First-principles data

When monoclinic indium chloride InCl$_3$ (space group C2/m) is calculated with r2SCAN+rVV10, the hole mass 10° off [101] is 1.6 m_e, the hole mass 9° off [10$\bar{1}$] is 6.1 m_e and the b-axis hole effective mass is 6.8 m_e.

We ran r2SCAN+U on monoclinic strontium lanthanum cobalt oxide Sr$_3$LaCo$_2$O$_8$ (space group Cm) and found that its hole eff. mass (c direction) is 0.27 m_e and its b-axis hole effective mass is 0.35 m_e.

We ran r2SCAN on orthorhombic Ba$_2$OF$_2$ (space group Ibam) and found that its hole eff. mass (c direction) is 6.3 m_e and its hole effective mass along the a axis is 22 m_e.

When monoclinic lithium strontium lanthanum oxide Li$_3$Sr$_3$La$_5$O$_{12}$ (space group Pm) is calculated with r2SCAN, the b-axis hole effective mass is 3.9 m_e, the hole eff. mass (c direction) is 8.7 m_e and the hole effective mass along the a axis is 12 m_e.

We ran r2SCAN on monoclinic barium titanium oxide BaTiO$_3$ (space group P2$_1$/m) and found that its b-axis hole effective mass is 1.0 m_e, its m* of holes at 3° from the a-axis is 2.9 m_e and its hole effective mass m$_h$* at 3° from the (001) normal is 19 m_e.

We ran r2SCAN on hexagonal scandium niobium selenide ScNb$_3$Se$_6$ (space group P6$_3$/mcm) and found that its hole effective mass in the ab plane is 0.40 m_e and its hole eff. mass (c direction) is 0.42 m_e.

When rhombohedral calcium bismuth oxide CaBi$_2$O$_4$ (space group R$\bar{3}$m) is calculated with r2SCAN+rVV10, the hole effective mass in the ab plane is 2.4 m_e and the hole eff. mass (c direction) is 5.3 m_e.

We ran r2SCAN+rVV10 on C9H13N5O5 (space group P21) and found that its hole eff. mass (c direction) is 12 m_e and its b-axis hole effective mass is 38 m_e.

We ran r2SCAN+rVV10 on orthorhombic cadmium beryllium telluride CdBeTe$_2$ (space group Pna2$_1$) and found that its hole effective mass along the a axis is 0.48 m_e, its b-axis hole effective mass is 0.66 m_e and its hole eff. mass (c direction) is 1.1 m_e.

We ran r2SCAN+rVV10 on C4H14Cl4N2Sn (space group P21/c) and found that its b-axis hole effective mass is 31 m_e.

When tetragonal cesium potassium tantalum telluride Cs$_2$KTaTe$_4$ (space group I$\bar{4}$2m) is calculated with r2SCAN+rVV10, the hole effective mass in the ab plane is 0.93 m_e and the hole eff. mass (c direction) is 1.4 m_e.

When monoclinic C$_{16}$H$_{10}$O$_6$ (space group P2$_1$/c) is calculated with r2SCAN+rVV10, the effective mass of holes at 6° to the c-axis is 6.3 m_e, the b-axis hole effective mass is 9.1 m_e and the effective mass of holes at 6° to the bc-plane normal is 17 m_e.